| Compound | Case | Method | eQV_zz/h for ⁴³Ca [MHz] | Atomic spin population (Voronoi partitioning) [electrons] |
|---|---|---|---|---|
| hexagonal GaN | complex of S incorporated on the N sublattice and Ca incorporated on the Ga sublattice, charge +1, spin 1/2, about Cs symmetry, nucleus: Ca with 4 N at 2.18 to 2.53 Å and 1 S at 2.53 Å, part of the defect, 2.22 Å from the atom with the most spin | PBEsol on HSE06 geometries | 2.97 | 0.033 |